Simulation summary

formula; symmetry; functional; result; measured
intermetallic AgCu₆; C2/m; EAM (force field); atomic volume 13 Å^3/atom; -
silicon(IV) oxide (SiO₂); P6₃22; DFT-PBEsol; "lattice constant a 5.061 angstrom; unit cell dimension c 8.595 angstrom"; a = 5.01 Å (β-tridymite (intermediate))